Calculated properties

With hybrid DFT (HSE06), we obtain for a substitutional magnesium impurity at the indium site adjacent to an interstitial fluorine atom in bixbyite indium(III) oxide (remark: Mg_In–F_i(0) can rearrange into a lower defect; Mg_In–F_i can rearrange into a lower defect) a total magnetic moment in charge state 0 of 2 Bohr magnetons.
With r2SCAN with HSE06 band edges, we obtain for the magnesium self-interstitial in MgO5Sn2 (space group Cmcm) (under the most favorable growth conditions for the defect) (remark: further charges may be stable) a midgap formation energy of -1.55 eV.
With hybrid DFT (HSE06), we obtain for the (101) lanthanum yttrium oxide surface (space group Ibca) (top layer YO2, then O, from the bulk band edges) an electron affinity χ of 0.15 eV.
Calculations on the (112) TiAl3-type Ga3Hf surface (top layer Ga3Hf, then Ga3Hf) with DFT (r2SCAN) yield a work function Φ of 3.98 eV.